Calculated properties

PBEsol predicts that tetragonal tungsten bronze K$_3$Li$_2$Nb$_5$O$_{15}$ [P4/mbm] (+3% biaxial strain in (110), no Poisson relaxation) has a m$_e$* of 0.50 m_0.
vdW-DF gives ZnSiO3 [R3c] a m$_e$* of 0.31 m_0.